Calculated properties

Q: What does HSE06+D3(BJ) give for GeAsSe (Pnna) (+1.5% isotropic strain within the (001) plane)?
A: The calculated band-gap energy is 2.15 eV.

Task: estimate the DFT (PBEsol) result for Co₃Pt₂ (P3̄m1) (in the unit cell of Co₃Ni₂).
Answer: average distance from each atom to its closest neighbor 2.340 Å and average Pt-site bond length (12 nearest neighbors) 2.558 Å

Q: What does DFT (PBEsol) give for MnCu₅As (P4/mmm) (under 10 GPa pressure)?
A: The density of states within about 0.2 eV of the Fermi energy is 0.547 states/eV per atom, the spin polarization near the Fermi level is -29.11 % and the largest local magnetic moment (spin contribution) is 3.447 Bohr magnetons.

Task: estimate the DFT (PBEsol) result for Rb₂LiI₃Br₆ (C2/m).
Answer: mean atomic volume 37.8 Å³/atom

Q: What does DFT (PBEsol) give for Ce₂PdIn₈ (P4/mmm) (uniaxial [100] strain of +1.5%)?
A: The largest local magnetic moment (spin contribution) is 0.517 Bohr magnetons, the total energy per atom referenced to zero strain is 1.584 meV atom⁻¹ and the σ_uniaxial (tensile > 0) is 1.528 GPa.

Task: estimate the MACE-MPA-0 (machine-learned potential) result for SrNdPd₂As₂ (Imm2).
Answer: lowest Γ-point phonon frequency excluding acoustic modes (imaginary reported as negative) 36.55 cm⁻¹

Task: estimate the HSE06 hybrid DFT result for Cs₂InBiI₆ (Fm3̄m) (-3% isotropic strain within the (111) plane).
Answer: cell parameter a 12.66 Å, ρ 4.447 g/cm3, average distance from each atom to its closest neighbor 3.301 Å, smallest first-neighbour distance of bismuth 3.067 Å, d_max from Bi to its first coordination shell 3.067 Å and lattice strain Δd/d0 of the (111) planes 6.044 %

Q: What does DFT-LDA give for Ni3Rh3Al2 (Pmmm) (on the lattice of Pt3Rh3Al2)?
A: The calculated band-gap energy is 0.00 eV.